Simulation summary

ScSn₂TaO₆ in Amm2 by TPSS => effective mass of electrons 0.36 m_e